[PBEsol] LiScS2 [P-6m2]: density = 2.357 g/cm3, average distance from each atom to its closest neighbor = 2.498 Å, unit-cell parameter a = 4.346 Å, c-axis length = 4.996 Å, ⟨d⟩ from the Sc site to its 4 NNs = 2.504 Å